Computed values

Formula & Symmetry & Functional & Result \\
\hline
ordered Mg0.2Hg0.8Te & Cmc2_1, no. 36 & the study of doping limits (r2SCAN+rVV10, against HSE06's band edges) & upper limit of the Fermi level under n-type doping, measured down from the CBM -0.34 eV; VBM-referenced Fermi energy at the hole-doping limit -0.22 eV \\
ScIn3Se6 & R3, no. 146 & the study of doping limits (r2SCAN, against HSE06's band edges) & upper limit of the Fermi level under n-type doping, measured down from the CBM -0.46 eV; VBM-referenced Fermi energy at the hole-doping limit 0.49 eV \\
ordered Mg0.25Zn0.75O & P-43m, no. 215 & the study of doping limits (r2SCAN, against HSE06's band edges) & upper limit of the Fermi level under n-type doping, measured down from the CBM -1.67 eV; VBM-referenced Fermi energy at the hole-doping limit 0.16 eV \\
Mg3Nb6O11 & P-3m1 & the study of doping limits (r2SCAN, against HSE06's band edges) & upper limit of the Fermi level under n-type doping, measured down from the CBM -0.40 eV; VBM-referenced Fermi energy at the hole-doping limit -0.41 eV \\
CsDyCdTe3 & Cmcm & the study of doping limits (r2SCAN+rVV10, against HSE06's band edges) & upper limit of the Fermi level under n-type doping, measured down from the CBM 0.39 eV; VBM-referenced Fermi energy at the hole-doping limit -0.22 eV; doping limit (lesser of n-type and p-type) -0.22 eV \\
Mg2SiO4 & Fd-3m & the study of doping limits (r2SCAN, against HSE06's band edges) & upper limit of the Fermi level under n-type doping, measured down from the CBM 1.92 eV; VBM-referenced Fermi energy at the hole-doping limit 1.00 eV \\
Pb2SiSe4 & P2_1/c, no. 14 & the study of doping limits (r2SCAN+rVV10, against HSE06's band edges) & upper limit of the Fermi level under n-type doping, measured down from the CBM 0.55 eV \\
AlGeP & P3m1, no. 156 & the study of doping limits (r2SCAN, against HSE06's band edges) & upper limit of the Fermi level under n-type doping, measured down from the CBM -0.36 eV \\